Computed values

Within r2SCAN molecular dynamics, the recoil ejection of HfF from the surface of reconstructed F-terminated amorphous HfO₂ (26.12 eV recoil along the outward surface normal applied to HfF as a unit, bridging ligands included, 4 Hf-O, 2 Hf-F and 1 F-Hf surface bonds, Hf 3.49 Å beneath the topmost atom, 1.19 nm² supercell, T = 0 K, single MD trajectory, fragment taken as the kicked atoms with any ligands carried along, less any that detached) (remark: a learned potential made the glass) is found to have a decelerating force on the departing fragment at 10.21 fs of 7.24 eV/Å, a decelerating force on the departing fragment at 21.59 fs of 8.56 eV/Å, a decelerating force on the departing fragment at 33.96 fs of 7.33 eV/Å, a decelerating force on the departing fragment at 47.51 fs of 2.20 eV/Å, a decelerating force on the departing fragment at 60.82 fs of 6.27 eV/Å and a decelerating force on the departing fragment at 77.79 fs of 5.83 eV/Å.

The recoil ejection of Si(OH) from the surface of amorphous Si₂N₂O with 1.7 NH₂, 3.4 OH and 3.4 NH per nm² (21.47 eV kick of the Si(OH) group as a whole away from the surface along its normal, attached through 1 Si-O and 2 Si-N bonds, Si 2.26 Å below the topmost atom, 1.18 nm² cell at 0 K, one trajectory, fragment = kicked atoms with any co-departing ligands, minus dropped ones) was studied in r2SCAN molecular dynamics (remark: a learned potential made the glass), where its decelerating force on the departing fragment at 67.68 fs equals 2.38 eV/Å, its decelerating force on the departing fragment at 87.48 fs equals 0.10 eV/Å, its decelerating force on the departing fragment at 105.2 fs equals 2.27 eV/Å and its decelerating force on the departing fragment at 126.77 fs equals 2.48 eV/Å.

Within r2SCAN molecular dynamics, the recoil ejection of In from the surface of restructured form of amorphous InGaZnO₄ with OH (kick along the outward normal to the In atom, which has 6 In-O bonds to the surface and lies 2.19 Å below the highest atom, 1.16 nm² cell at 0 K, one trajectory after a recoil of 10.3 eV, the departing fragment being the kicked atoms with any ligands that hung on them, less any that have broken away) (remark: may be off, as the trajectory didn't conserve energy well; a learned potential made the glass) is found to have a decelerating force on the departing fragment at 181.18 fs of -1.07 eV/Å, a decelerating force on the departing fragment at 238.18 fs of -0.80 eV/Å and a decelerating force on the departing fragment at 289.18 fs of 0.68 eV/Å.

Within r2SCAN molecular dynamics, the recoil ejection of MoCl from the surface of monolayer of MoS₂ with S replaced by Cl at 2.9 per nm² (14.76 eV recoil along the outward surface normal applied to MoCl as a unit, bridging ligands included, 4 Mo-S, 1 Mo-Cl and 2 Cl-Mo surface bonds, Mo 1.90 Å beneath the topmost atom, 1.40 nm² supercell, T = 0 K, single MD trajectory, fragment taken as the kicked atoms with any ligands carried along, less any that detached) is found to have a decelerating force on the departing fragment at 12.87 fs of 8.79 eV/Å, a decelerating force on the departing fragment at 25.24 fs of 7.31 eV/Å, a decelerating force on the departing fragment at 40.58 fs of 2.70 eV/Å, a decelerating force on the departing fragment at 60.83 fs of 0.84 eV/Å, a decelerating force on the departing fragment at 78.66 fs of 1.34 eV/Å and a decelerating force on the departing fragment at 100.09 fs of 1.84 eV/Å.

The recoil ejection of Si from the surface of Cl/SiO₂(101) (α-cristobalite, Cl coverage 4.9 nm⁻²) (kick along the outward normal to the Si atom, which has 4 Si-O bonds to the surface and lies 3.37 Å below the highest atom, 1.63 nm² cell at 0 K, one trajectory after a recoil of 28.59 eV, the departing fragment being the kicked atoms with any ligands that hung on them, less any that have broken away) was studied in r2SCAN molecular dynamics, where its decelerating force on the departing fragment at 40.45 fs equals 2.03 eV/Å, its decelerating force on the departing fragment at 49.3 fs equals 1.46 eV/Å, its decelerating force on the departing fragment at 61.23 fs equals 2.31 eV/Å, its decelerating force on the departing fragment at 76.14 fs equals 2.45 eV/Å, its decelerating force on the departing fragment at 101 fs equals 0.55 eV/Å and its decelerating force on the departing fragment at 132.15 fs equals -2.00 eV/Å.